Within r2SCAN meta-GGA, Y$_{2}$RuPdGa$_{4}$ [#38] is found to have a closest Ga–Ga contact distance of 2.56 Å, a NN Ru–Ga separation of 2.61 Å, a NN Pd–Ga separation of 2.63 Å, a NN Y–Ru separation of 2.88 Å and a NN Y–Pd separation of 2.91 Å.
Within r²SCAN with spin–orbit coupling, dibismuth trimolybdenum dodecaoxide (Bi$_{2}$Mo$_{3}$O$_{12}$) [#15] is found to have a spin splitting ΔE$_{VB}$ of 0.00 meV, a valence-band spin-splitting strength α$_{v}$ of 0.00 eV Å, an energy separation of the spin-split conduction bands of 0.00 meV and a CB spin-splitting coefficient α of 0.00 eV Å.
Within r²SCAN+rVV10, CsLuS$_{2}$ [#166] is found to have a principal component of the electric field gradient at the cesium site of -19.6 ×10²¹ V/m², an EFG asymmetry parameter η at the Cs site of 0.00, an absolute value of eQV_zz/h at the cesium nucleus of 1.62 MHz, a max. NQR freq. (Cs) of 0.348 MHz, a principal component of the electric field gradient at the lutetium site of 4.74 ×10²¹ V/m² and an EFG asymmetry parameter η at the Lu site of 0.00.
Within HSE06 hybrid DFT, La2ZrO5 [Pnma] is found to have a calculated lowest direct bandgap of 5.21 eV and a calculated fundamental gap including spin–orbit effects of 5.20 eV.
Within r2SCAN meta-GGA, YPd3Ga4 [P4/mmm] is found to have a bulk elastic modulus of 112 GPa.
Cs$_{4}$Au$_{2}$BiAs [#38] was studied in r²SCAN+rVV10, where its ΔE$_{hull}$ equals 3 meV/atom, its cohesive energy of the solid equals 2.62 eV per atom, its mass per unit volume equals 6.45 g/cc and its spin-orbit-corrected formation energy per atom equals -0.563 eV per atom.
SrCu$_{10}$In [#47] was studied in r2SCAN meta-GGA, where its g(E$_{F}$) equals 0.34 per eV per atom.
Within r2SCAN meta-GGA, KYbP2O7·2H2O [P21/c] is found to have an average electron effective mass of 49.00 m0.
Ti$_{3}$Se$_{4}$ [#176] was studied in r2SCAN meta-GGA, where its g(E$_{F}$) equals 0.38 per eV per atom.
GdThAs$_{2}$ [#166] was studied in r²SCAN+rVV10, where its average QTAIM atomic volume of Gd equals 18.2 Å^3, its average QTAIM atomic volume of Th equals 23.2 Å^3 and its average QTAIM atomic volume of As equals 31.3 Å^3.
Within r²SCAN+rVV10 shifted to the HSE06 gap, Pb$_{2}$CuO$_{2}$BrCl [#8] is found to have a calculated E$_{onset}$ − E$_{g}$ of 0.16 eV, a photon energy at which the direct absorption coefficient reaches 10 μm⁻¹ of 2.36 eV, an absorption coefficient at 589 nm from direct transitions of 0.00 per μm and a η$_{max}$ of an ideal 0.5 μm thick solar cell (direct transitions only) of 15.6 %.
Within r²SCAN+U, Na2Co(SeO4)2 [P-1] is found to have an effective mass of electrons at an angle of 7° to the crystallographic a axis of 0.58 m0, an electron effective mass at 12° from the normal to the ac plane of 0.65 m0 and an electron effective mass along a direction 17° from [001] of 0.74 m0.
Cs$_{4}$CdNi$_{3}$F$_{12}$ [#166] was studied in r²SCAN+U shifted to the HSE06 gap, where its real part of the refractive index at 589 nm with the electric field perpendicular to c equals 1.58 and its refractive index along the c axis at 589 nm equals 1.59.
Within r²SCAN+U, CsCaUBr6 [P-31c] is found to have an energy offset ΔE to the next same-spin valence band of 0.00 eV and a splitting between the highest spin-up and highest spin-down valence states of 2.59 eV.
MnAgTl₂Br₅ [Cmc2₁, orthorhombic] was studied in r²SCAN+U+rVV10, where its number of electrons in occupied 6s states per Tl atom equals 1.9, its centre of gravity of the occupied Tl 6s states with respect to the top of the valence band equals -3.78 eV, its number of electrons in occupied 6p states per Tl atom equals 0.9, its number of electrons in occupied 4d states per Ag atom equals 9.9, its centre of gravity of the occupied Ag 4d states with respect to the top of the valence band equals -2.25 eV and its number of electrons in occupied 3d states per Mn atom equals 5.2.
K$_{2}$AgFeF$_{6}$ [#225] was studied in r²SCAN+U shifted to the HSE06 gap, where its photon energy at which the direct absorption coefficient reaches 10 μm⁻¹ equals 4.50 eV, its absorption coefficient at 589 nm from direct transitions equals 0.00 per μm and its η$_{max}$ of an ideal 0.5 μm thick solar cell (direct transitions only) equals 0.3 %.